Calculated properties

crystal; case; functional; H–S separation at the saddle point for the bond that forms [Å]; dTS(O–H) of the bond cleaved in the reaction [Å]; S-Cu interatomic distance at the TS geometry (min. of 3 bonds broken in the reaction) [Å]; longest sulfur–copper distance in the transition state among the 3 such bonds broken in the reaction [Å]; lower bound on the imaginary frequency along the reaction coordinate at the transition state [cm⁻¹]; zero-point correction to the TS energy referenced to the separated reactants [eV]
Cu (111), bare; "reaction C6H13S* + H2O → HexSH + OH* at a full inhibitor layer of hexanethiol (bound by HexSH → C6H13S* + ½ H2; 6.1 per nm²), slab cell with a surface area of 1.48 nm²"; r2SCAN+rVV10; 1.40; 1.62; 2.37; 3.09; 139; 0.01